DFT results

[N12] tetragonal NiGe4 (101) [P4/nbm, No. 125], 3.8 Å thick film (remark: doubtful: it includes the strain energy of another functional's geometry): surface energy σ = 0.75 J/m2
[HISS] tetragonal Cr8Rh (101) [I4/mmm, No. 139], 10.8 Å thick film (remark: doubtful: it includes the strain energy of another functional's geometry): surface energy σ = 3.39 J/m2